DFT results

ZnIn4Ga(1 0 1) surface (space group I422) (In termination above Ga and, on the other side, In termination above Zn) was studied in r2SCAN meta-GGA, where its averaged surface energy E_surf equals 0.45 J/m2 and its mean direction-averaged surface stress (tensile positive) equals 0.9 N/m.
Hf3ZrGa2(0 1 0) surface (space group Fmm2) (Hf termination above 2 Ga and, on the other side, HfZr termination above Hf) was studied in r2SCAN meta-GGA, where its averaged surface energy E_surf equals 2.14 J/m2 and its mean direction-averaged surface stress (tensile positive) equals 1.1 N/m.
Within r2SCAN meta-GGA, the (100) surface of Ni2Zn3Ge (space group Fd-3m) (ending in 4 Zn over Zn and, on the other side, ending in Zn over 2 Ni) is found to have an averaged surface energy E_surf of 1.25 J/m2 and a mean direction-averaged surface stress (tensile positive) of 1.3 N/m.
Within r2SCAN meta-GGA, Sc2Mg2Ag(1 0 1) surface (space group I4/mmm) (Mg termination above Ag and, on the other side, Sc termination above Sc) is found to have an averaged surface energy E_surf of 1.27 J/m2 and a mean direction-averaged surface stress (tensile positive) of 1.2 N/m.
Within r2SCAN meta-GGA, Y10RhAl3(0001) surface (space group P6_3/mmc) (Y termination above 3 Y and, on the other side, 3 Y termination above Y3RhAl3) is found to have an averaged surface energy E_surf of 1.25 J/m2 and a mean direction-averaged surface stress (tensile positive) of 0.9 N/m.
Within r2SCAN meta-GGA, BaNi2S4(1 0 0) surface (space group P2_1/m) (Ba termination above 2 S and, on the other side, S termination above S and 2 Ni) is found to have an averaged surface energy E_surf of 0.67 J/m2, an occupied surface-state energy relative to the VBM of 0.21 eV, an onset of empty surface states below the bulk CB edge of 0.14 eV and a mean direction-averaged surface stress (tensile positive) of 0.4 N/m.
ScHf2Fe3(0 0 1) surface (space group P4/mmm) (Sc termination above Fe and, on the other side, Fe termination above Hf) was studied in r2SCAN meta-GGA, where its averaged surface energy E_surf equals 2.37 J/m2 and its mean direction-averaged surface stress (tensile positive) equals 0.7 N/m.
The (1 1 1) surface of sulvanite (Cu3VS4) (V termination above 3 S and, on the other side, 3 Cu termination above S) was studied in r2SCAN meta-GGA, where its averaged surface energy E_surf equals 0.68 J/m2, its onset of empty surface states below the bulk CB edge equals 1.04 eV and its mean direction-averaged surface stress (tensile positive) equals 0.3 N/m.
Cu3Al(0 0 1) surface (space group I4/mmm) (CuAl termination above 2 Cu and, on the other side, 2 Cu termination above CuAl) was studied in r2SCAN meta-GGA, where its averaged surface energy E_surf equals 1.78 J/m2 and its mean direction-averaged surface stress (tensile positive) equals 1.0 N/m.
BaSrAuAs(3 3 1) surface (space group F-43m) (half a plane of Au termination above Ba and, on the other side, half a plane of Au termination above Sr) was studied in r2SCAN+rVV10, where its averaged surface energy E_surf equals 0.72 J/m2 and its mean direction-averaged surface stress (tensile positive) equals 1.0 N/m.
LaRhSn2(0 0 1) surface (space group Cmcm) (LaSn2 termination above Sn and, on the other side, Sn termination above LaRh2) was studied in r2SCAN meta-GGA, where its averaged surface energy E_surf equals 1.17 J/m2 and its mean direction-averaged surface stress (tensile positive) equals 1.2 N/m.
Within r2SCAN+rVV10, Ba4TiP4(1 0 0) surface (space group P-43n) (4 Ba (out of Ba4P2) termination above 2 Ba, 2 P, 4 P and 3 Ti and, on the other side, 2 Ba termination above 2 P (out of Ba4P2), Ti, Ba4P2, 2 Ba, 2 P, 4 P, 2 Ba, 3 Ti, 2 Ba and 6 P) is found to have an averaged surface energy E_surf of 0.81 J/m2, an onset of empty surface states below the bulk CB edge of 0.37 eV and a mean direction-averaged surface stress (tensile positive) of 0.2 N/m.